DFT results

Li2PtIn in F-43m
functional: GGA-PBEsol
remark: not checked against measurements
Sharvin conductance per unit area through the (001) plane: 0.831 ×10¹⁵ S/m²
Sharvin conductance per unit area through the (110) plane: 0.791 ×10¹⁵ S/m²
Sharvin conductance per unit area through the (111) plane: 0.796 ×10¹⁵ S/m²
ballistic conductance per area, mean over all planes: 0.805 ×10¹⁵ S/m²